Simulation summary

Formula, Symmetry, System, Functional, Remark, Result
amorphous Al2O3 surface with an OH density of 7.2 nm⁻², -, "reaction SiMe3(NMe2) → SiMe3* + NMe2* (SiMe3(NMe2) = (dimethylamino)trimethylsilane), 10 Pa gas pressure, 1.11 nm² cell", transition-state theory on HSE06-D3(BJ)//r2SCAN+rVV10, "r2SCAN+rVV10 missed its lab check on sticking probabilities; one patch of a glass that a learned potential made; the product can fall back, so it assumes a further step that takes 1 s; the slab has a lower form; with estimated vibrations", "base-10 logarithm of the per-site net rate in s⁻¹ at 150 °C, assuming no competing reactions -17.3; base-10 logarithm of the per-site net rate in s⁻¹ at 250 °C, assuming no competing reactions -17.0; base-10 logarithm of the per-site net rate in s⁻¹ at 350 °C, assuming no competing reactions -16.8; base-10 logarithm of the per-site net rate in s⁻¹ at 450 °C, assuming no competing reactions -16.7"
TiSi2, "Fddd, orthorhombic", "solute Mo atoms, chemical-potential range limited by precipitation of the pure elements or by vacancies forming spontaneously, without other compounds as competing phases", optB86b-vdW on r2SCAN geometries, the same calculation in r2SCAN missed its lab check, "equilibrium activation energy Q for diffusion via Ti vacancies in the Ti-rich limit, measured from its lowest-energy site 8.81 eV; equilibrium activation energy for diffusion by the Ti vacancy mechanism, relative to its most stable site (Si-rich limit) 7.16 eV"